[LAK] BiPSb2Sr2 in Imma, orthorhombic (remark: doubtful: it includes the strain energy of another functional's geometry): energy relative to the composition-weighted average of SrSbP and SrSbBi in their P4/nmm forms = 44.07 meV atom⁻¹